Simulation summary

substitutional nitrogen impurity (N_O) in amorphous InGaZnO₄ prepared by melt quenching at 3 K/ps, host O site with Ga/Zn/Zn/In neighbours originally at 1.85/1.97/2.14/2.21 Å, EF at CB minimum, w.r.t. ½N₂ and ½O₂ by DD-PBE0 (remark: a learned potential made the glass; not checked against measurements, and a related check on crystals missed; one site in one model) -> formation energy (charge -1) 3.34 eV
Si(110):H with one Si–H bond per top-layer atom, reaction Si-H* + SiH3Cl → Si-Cl* + SiH4, A = 1.25 nm², P = 10 Pa by transition-state theory on r2SCAN+rVV10 (remark: this method missed its lab check on sticking probabilities) -> log10 of the net rate per site in s⁻¹, ignoring competing reactions (150 °C) -19.6, log10 of the net rate per site in s⁻¹, ignoring competing reactions (250 °C) -15.7, log10 of the net rate per site in s⁻¹, ignoring competing reactions (350 °C) -13.0, log10 of the net rate per site in s⁻¹, ignoring competing reactions (450 °C) -11.1